DFT results

4H-polytype SiC, (0001) surface with bilayer steps, remaining dangling bonds terminated by H, reaction SiCl2(g) → SiCl2* (addition to dangling bonds; the Si atom bridges the two sites) at two neighbouring atoms of a step's edge (bare C and bare C), cell cross-section 2.62 nm² parallel to the surface
functional: rev-vdW-DF2//r²SCAN+rVV10
remark: not checked against measurements; other bonds change too
reaction energy (from the separated reactants to the product): -2.59 eV

CCHCHCHC* dissociation into CHCHCHC* and C* on the Al/Sc-terminated Al3Sc(111) surface
functional: RPBE//rev-vdW-DF2
remark: not checked against measurements; an adsorbed atom has sunk below the surface
reaction energy (each species adsorbed separately): 0.00 eV

the reaction RuCp(CO)* → Ru(Cp)* + CO* on Ru(10-15)
functional: rev-vdW-DF2
remark: this method puts whole depositions too far uphill
reaction energy (each species adsorbed separately): -0.18 eV

Si0.5Ge0.5(100)-2×1 with one Cl saturating the dangling bond of each dimer atom, etch step (*Ge)SiCl3 → *GeCl + SiCl2(g) (SiCl2 leaving; once the site has reacted with 2 HCl), Si center with initial d(Si–Cl) = 2.03, 2.03, 2.04 Å and d(Si–Ge) = 2.43 Å, breaking both the 2.03 and 2.43 Å bonds, cell area 1.22 nm²
functional: RPBE//r²SCAN+rVV10
remark: not checked against measurements; includes the strain of a crowded layer; may include the relief of strain in an etched pit; one random arrangement of the alloy
reaction energy (to the adsorbed products, before desorption): 0.71 eV

SiOCH, modeled as methylated amorphous SiO2 with 2.8 Si-CH3 and 1.4 OH per nm², reaction O-[C3H9Si]* + Ru(EtCp)(NC4H4) → O-Ru(NC4H4)* + [C3H9Si]EtCp (Ru(EtCp)(NC4H4) = (ethylcyclopentadienyl)(pyrrolyl)ruthenium) at a full inhibitor layer of (dimethylamino)trimethylsilane (bound by SiMe3(NMe2) + H* → SiC3H9* + C2H7N; 0.7 per nm²), cell footprint 1.45 nm²
functional: r²SCAN+rVV10
remark: not checked against measurements; one patch of a glass that a learned potential made; the slab may have a lower form
reaction energy (from the separated reactants to the adsorbed products): 2.23 eV
reaction energy (from the separated reactants to the separated products): 3.62 eV

decomposition of chemisorbed or physisorbed CH3N to surface-bound CH3 and N on Al/Co-terminated CoAl(110)
functional: RPBE//rev-vdW-DF2
remark: not checked against measurements
reaction energy (each species adsorbed separately): 0.21 eV

I-transfer step from adsorbed SiH2I to the Cu(111) surface, SiH2I* → SiH2* + I*
functional: rev-vdW-DF2
remark: not checked against measurements
reaction energy (each species adsorbed separately): -0.18 eV

CH2CC* + CH* formation from CH2C(C)CH* on the (10-11) plane of ε-TaN with a terminating N layer
functional: rev-vdW-DF2
remark: not checked against measurements
reaction energy (each species adsorbed separately): -1.29 eV